Simulation summary

Crystal & Case & Functional & Remark & Reaction energy [eV] \\
\hline
Ge(001)-(2×1) with no spectator adsorbates around the reaction site & reaction AsH* → As* + H* (decomposition of an adsorbed fragment; the group's H moves to a surface Ge atom that is two bonds from its site) bridging the two atoms of one dimer (Ge and Ge), 2.56 nm² simulation cell & rev-vdW-DF2//r2SCAN+rVV10 & not checked against measurements & 0.49 \\